DFT-HSE06 predicts that Te at the P position (site 4 of 4) in Al6P4AsSb (Pm) (1 in 16) has a calculated max. energy gap near E_F of 1.144 eV and a calculated energy gap between occupied and unoccupied states of 0.000 eV.
DFT-HSE06 predicts that a neutral S vacancy (site 5 of 6) in Zn4S3Se (Cm) (32-atom cell) has a calculated max. energy gap near E_F of 2.261 eV and a calculated energy gap between occupied and unoccupied states of 2.261 eV.
DFT-r2SCAN predicts that Zn at the Ga position (site 1 of 2) in InGa3Al2As6 (C2) (1 in 12) has a calculated max. energy gap near E_F of 1.241 eV and a calculated energy gap between occupied and unoccupied states of 0.000 eV.
DFT-HSE06 gives a neutral O interstitial in RbNaSe (P4/nmm) (24-atom cell) a calculated max. energy gap near E_F of 3.013 eV and a calculated energy gap between occupied and unoccupied states of 3.013 eV.